Within r2SCAN, Sc6MoBi2 (space group No. 189) is found to have an avg. Bader vol. (Sc) of 14.0 Å3, an avg. Bader vol. (Mo) of 45.6 Å3 and an avg. Bader vol. (Bi) of 41.8 Å3.

TiVH4 (space group No. 123) was studied in r2SCAN, where its avg. Bader vol. (Ti) equals 9.6 Å3, its avg. Bader vol. (V) equals 9.9 Å3 and its avg. Bader vol. (H) equals 5.4 Å3.

Cs3Fe2S4 (space group No. 62) was studied in r2SCAN+rVV10, where its avg. Bader vol. (Cs) equals 36.1 Å3, its avg. Bader vol. (Fe) equals 12.1 Å3 and its avg. Bader vol. (S) equals 33.0 Å3.

Cd4ZnTe5 (space group R3m) was studied in r2SCAN+rVV10, where its avg. Bader vol. (Cd) equals 24.3 Å3, its avg. Bader vol. (Zn) equals 18.2 Å3 and its avg. Bader vol. (Te) equals 43.6 Å3.

Within r2SCAN, TiFe14Al (space group No. 65) is found to have an avg. Bader vol. (Ti) of 9.4 Å3, an avg. Bader vol. (Fe) of 12.5 Å3 and an avg. Bader vol. (Al) of 8.2 Å3.

Cs3Y2I9 (space group No. 194) was studied in r2SCAN+rVV10, where its avg. Bader vol. (Cs) equals 43.0 Å3, its avg. Bader vol. (Y) equals 15.7 Å3 and its avg. Bader vol. (I) equals 52.8 Å3.

Within r2SCAN+rVV10, TiS2 (space group No. 166) is found to have an avg. Bader vol. (Ti) of 8.6 Å3 and an avg. Bader vol. (S) of 27.4 Å3.

YInCl4 (space group No. 15) was studied in r2SCAN+rVV10, where its avg. Bader vol. (Y) equals 13.9 Å3, its avg. Bader vol. (In) equals 33.6 Å3 and its avg. Bader vol. (Cl) equals 31.6 Å3.

Within r2SCAN, YScNiRu (space group No. 99) is found to have an avg. Bader vol. (Y) of 14.8 Å3, an avg. Bader vol. (Sc) of 10.6 Å3, an avg. Bader vol. (Ni) of 21.0 Å3 and an avg. Bader vol. (Ru) of 24.1 Å3.

ScAlGe (space group Pnma) was studied in r2SCAN, where its avg. Bader vol. (Sc) equals 12.1 Å3, its avg. Bader vol. (Al) equals 12.1 Å3 and its avg. Bader vol. (Ge) equals 29.2 Å3.

K4CrBr6 (space group No. 15) was studied in r2SCAN+U+rVV10, where its avg. Bader vol. (K) equals 21.7 Å3, its avg. Bader vol. (Cr) equals 12.7 Å3 and its avg. Bader vol. (Br) equals 40.3 Å3.

ZrTi2Ni3PdAs4 (space group No. 6) was studied in r2SCAN, where its avg. Bader vol. (Zr) equals 13.2 Å3, its avg. Bader vol. (Ti) equals 10.5 Å3, its avg. Bader vol. (Ni) equals 12.7 Å3, its avg. Bader vol. (Pd) equals 18.6 Å3 and its avg. Bader vol. (As) equals 20.3 Å3.

Mn3Zn2N (space group P4132) was studied in r2SCAN, where its avg. Bader vol. (Mn) equals 11.1 Å3, its avg. Bader vol. (Zn) equals 14.0 Å3 and its avg. Bader vol. (N) equals 10.2 Å3.

RbAgCeCl6 (space group P-31c) was studied in r2SCAN+rVV10, where its avg. Bader vol. (Rb) equals 28.6 Å3, its avg. Bader vol. (Ag) equals 18.9 Å3, its avg. Bader vol. (Ce) equals 17.7 Å3 and its avg. Bader vol. (Cl) equals 33.7 Å3.

Within r2SCAN, La6PtIn3 (space group No. 58) is found to have an avg. Bader vol. (La) of 27.1 Å3, an avg. Bader vol. (Pt) of 32.9 Å3 and an avg. Bader vol. (In) of 41.1 Å3.

PdRhTiSe4 (space group No. 8) was studied in r2SCAN, where its avg. Bader vol. (Pd) equals 17.1 Å3, its avg. Bader vol. (Rh) equals 15.4 Å3, its avg. Bader vol. (Ti) equals 9.7 Å3 and its avg. Bader vol. (Se) equals 23.3 Å3.

Within r2SCAN, Hf4RhIr3 (space group I4/mmm) is found to have an avg. Bader vol. (Hf) of 12.6 Å3, an avg. Bader vol. (Rh) of 19.3 Å3 and an avg. Bader vol. (Ir) of 23.5 Å3.

Within r2SCAN, PdAg2Zn9 (space group P-1) is found to have an avg. Bader vol. (Pd) of 17.6 Å3, an avg. Bader vol. (Ag) of 17.4 Å3 and an avg. Bader vol. (Zn) of 13.5 Å3.

Within r2SCAN, TlAgSe (space group Pnma) is found to have an avg. Bader vol. (Tl) of 27.4 Å3, an avg. Bader vol. (Ag) of 20.1 Å3 and an avg. Bader vol. (Se) of 26.8 Å3.

Within r2SCAN+U, Rb2UBr2Cl4 (space group No. 12) is found to have an avg. Bader vol. (Rb) of 30.6 Å3, an avg. Bader vol. (U) of 19.1 Å3, an avg. Bader vol. (Br) of 42.4 Å3 and an avg. Bader vol. (Cl) of 35.9 Å3.

Within r2SCAN, Ti6In2P (space group No. 189) is found to have an avg. Bader vol. (Ti) of 13.5 Å3, an avg. Bader vol. (In) of 28.0 Å3 and an avg. Bader vol. (P) of 21.5 Å3.

Within r2SCAN, Ni6AlB2 (space group Immm) is found to have an avg. Bader vol. (Ni) of 11.2 Å3, an avg. Bader vol. (Al) of 4.7 Å3 and an avg. Bader vol. (B) of 7.1 Å3.

Pd6AuBi (space group P4/mmm) was studied in r2SCAN, where its avg. Bader vol. (Pd) equals 15.8 Å3, its avg. Bader vol. (Au) equals 17.8 Å3 and its avg. Bader vol. (Bi) equals 18.0 Å3.

LaPdAl3 (space group No. 107) was studied in r2SCAN, where its avg. Bader vol. (La) equals 22.8 Å3, its avg. Bader vol. (Pd) equals 31.9 Å3 and its avg. Bader vol. (Al) equals 15.8 Å3.

Within r2SCAN, Ca3ZnIn12 (space group P4/mmm) is found to have an avg. Bader vol. (Ca) of 14.6 Å3, an avg. Bader vol. (Zn) of 19.5 Å3 and an avg. Bader vol. (In) of 28.3 Å3.

BiAuOS (space group No. 4) was studied in r2SCAN, where its avg. Bader vol. (Bi) equals 19.3 Å3, its avg. Bader vol. (Au) equals 28.4 Å3, its avg. Bader vol. (O) equals 13.3 Å3 and its avg. Bader vol. (S) equals 25.0 Å3.

Within r2SCAN, ScHf2Ni2 (space group No. 127) is found to have an avg. Bader vol. (Sc) of 13.0 Å3, an avg. Bader vol. (Hf) of 16.6 Å3 and an avg. Bader vol. (Ni) of 20.0 Å3.

SrEuTl2 (space group No. 123) was studied in r2SCAN, where its avg. Bader vol. (Sr) equals 22.1 Å3, its avg. Bader vol. (Eu) equals 23.2 Å3 and its avg. Bader vol. (Tl) equals 42.0 Å3.

CoNi5Ga6 (space group No. 71) was studied in r2SCAN, where its avg. Bader vol. (Co) equals 11.9 Å3, its avg. Bader vol. (Ni) equals 12.1 Å3 and its avg. Bader vol. (Ga) equals 11.8 Å3.

Within r2SCAN, Zr6PdSb2 (space group No. 189) is found to have an avg. Bader vol. (Zr) of 18.3 Å3, an avg. Bader vol. (Pd) of 26.3 Å3 and an avg. Bader vol. (Sb) of 31.0 Å3.

LaRhSe (space group No. 156) was studied in r2SCAN, where its avg. Bader vol. (La) equals 20.8 Å3, its avg. Bader vol. (Rh) equals 21.5 Å3 and its avg. Bader vol. (Se) equals 22.4 Å3.

Within r2SCAN, ZrRuIrAl (space group No. 216) is found to have an avg. Bader vol. (Zr) of 11.5 Å3, an avg. Bader vol. (Ru) of 19.9 Å3, an avg. Bader vol. (Ir) of 24.2 Å3 and an avg. Bader vol. (Al) of 6.3 Å3.